DFT results

- TiWO5 (No. 38), +4.5% shear strain between [100] and [010]: DFT-PBE electronic density of states near the Fermi level (within about 0.2 eV) 0.089 states/eV per atom
- Cs2CuF6 (Fm-3m), -3% uniaxial strain along [111]: DFT-PBE electronic density of states near the Fermi level (within about 0.2 eV) 0.602 states/eV per atom, spin polarisation of the electronic states near the Fermi level 99.99 %, max. atomic spin moment m_s 0.483 μB, strain energy E_s 0.835 meV/atom, σ_uniaxial (tensile > 0) -0.550 GPa
- SnZn3Se4 (P4/mmm): rev-vdW-DF2 (remark: doubtful) electronic density of states near the Fermi level (within about 0.2 eV) 0.206 states/eV per atom
- MnFeB2 (No. 11), -0.5% biaxial strain in the (001) plane: DFT-PBEsol electronic density of states near the Fermi level (within about 0.2 eV) 0.521 states/eV per atom, spin polarisation of the electronic states near the Fermi level -51.76 %, max. atomic spin moment m_s 1.685 μB, strain energy E_s 0.635 meV/atom, average of the two in-plane principal stresses (tension taken as positive) -2.561 GPa
- NiSnAs2 (R3m), +2% uniaxial strain along [11-20]: DFT (r2SCAN) electronic density of states near the Fermi level (within about 0.2 eV) 0.629 states/eV per atom, Fermi-surface average of v_F 5.212 10⁵ m/s
- TaNbMo2P4 (No. 38): DFT-PBEsol electronic density of states near the Fermi level (within about 0.2 eV) 0.459 states/eV per atom
- PtCuAl2 (No. 8): RPBE electronic density of states near the Fermi level (within about 0.2 eV) 0.260 states/eV per atom, Fermi-surface average of v_F 7.763 10⁵ m/s
- CrCoAs (P-62m): DFT (r2SCAN) (remark: not the ground state) electronic density of states near the Fermi level (within about 0.2 eV) 0.519 states/eV per atom, spin polarisation of the electronic states near the Fermi level 23.28 %, max. atomic spin moment m_s 3.105 μB